Compound	Case	Theory	Remark	Nuclear quadrupole coupling constant C_Q of ²H [MHz]	Electric field gradient asymmetry parameter
amorphous InGaZnO4 (a-InGaZnO4)	H atom (neighbours Zn at 1.59 Å (which has 3 O), In at 1.93 Å (5 O); nearest O at 2.67 and 2.70 Å) at interstitial H (charge -1; as H on metal; nearest metals Zn at 1.6 Å, In at 1.9 Å, Zn at 2.6 Å, Ga at 3.0 Å and In at 3.3 Å)	r²SCAN	such values missed their lab check, which had only other elements; a learned potential made the glass; usually not the lowest form at this charge	0.077	0.18